DFT results

At the r2SCAN+U level, monoclinic Sr6ZnFe2WO14 (C2) shows a theoretical density of 5.93 g/cm3 and an energy relative to the most stable decomposition products of 19 meV per atom.
At the r2SCAN level, monoclinic Al2S3 (C2/m) shows a theoretical density of 2.65 g/cm3, an energy relative to the most stable decomposition products of 28 meV per atom and an atomisation energy per atom of 4.42 eV/atom. Experimentally, Al2S3 (P61) has a cohesive energy of 4.59 eV per atom (heats of formation). Experimentally, Al2S3 (hexagonal, P63mc) has a density of 2.37 g/cm³.